1. Rh at the fcc Cu Σ5 (310)[001] symmetric tilt GB, solute at the Cu site with the most free volume, 1 atom per 0.81 nm²: DFT-r2SCAN (remark: this method missed its lab check) energy of the segregated solute minus that of the solute on a substitutional site in bulk Cu -0.26 eV